Computed values

## CoAl2Si in C2/m
r²SCAN results
atomic volume: 13.7 A^3/atom

## Hf2TaC2N in R-3m
r²SCAN results
formation energy: -1.25 eV/atom

## CdC2Br2 in P-3m1, #164
vdW-DF-cx results
net magnetic moment μ: 0.00 μB per atom

## Cu2PdNi2 in I4/mmm, #139
r²SCAN results
formation energy: 0.01 eV/atom